First-principles data

[optB88-vdW//r2SCAN+rVV10] amorphous SiO2 with 4.1×10¹⁴ OH/cm², reaction Hacac → acac* + H* (by O-H scission, opening one of the surface's Si-O bonds; Hacac = acetylacetone (enol)), A = 1.45 nm² per cell (remark: r2SCAN+rVV10 missed its lab check on barriers; one patch of a glass that a learned potential made; the slab has a lower form): activation barrier relative to the adsorbed state = 1.42 eV, energy of the transition state with respect to the separated reactants = 0.10 eV
[ωB97M-V//r2SCAN+rVV10 with a CCSD(T) cluster correction] Si(100)-(2×1) passivated with one H per dimer atom (two per dimer), etch step (*Si)2(*SiH)SiH + MeOH(g) → (*Si)2(*SiH)Si(OCH3) + H2(g) (MeOH replacing H), surface area of 1.18 nm² per cell (remark: r2SCAN+rVV10 missed its lab check on barriers): E_a from the adsorbed state = 1.72 eV, E_TS − E_separated reactants = 1.40 eV, transition-state energy relative to the adsorbed products = 2.20 eV, largest cumulative energy rise from any state to a later one on the reaction and desorption pathway = 1.72 eV